First-principles data

crystal & symmetry & system & theory & remark & calculated E$_{gap}$ [eV] \\
\hline
TlPrS$_{2}$ & R$\bar{3}$m & - & HSE & 4f levels left out & 2.15 \\
SrZn4 & Cmcm & no spin & r²SCAN & - & 0.00 \\